Simulation summary

1. a-SiO2 (4.1 OH/nm²), TaCl5 adsorbed on a full inhibitor layer of (dimethylamino)trimethylsilane (bound by SiMe3(NMe2) + H* → SiC3H9* + C2H7N; 2.8 per nm²), surface cell area 1.45 nm²: transition-state theory on HSE06-D3(BJ)//r2SCAN+rVV10 (remark: not checked against measurements; one patch of a glass that a learned potential made; the slab has a lower form; with estimated vibrations) decadic logarithm of the molecular desorption rate constant in s⁻¹ at 250 °C 11.4, decadic logarithm of the molecular desorption rate constant in s⁻¹ at 400 °C 12.6